First-principles data

PbGeSi6C6Sn2 in Pm by LDA (remark: doubtful: it includes the strain energy of another functional's geometry) -> energy relative to the composition-weighted average of GeSi3C3Sn and PbSi3C3Sn in their Pm forms 9.882 meV atom⁻¹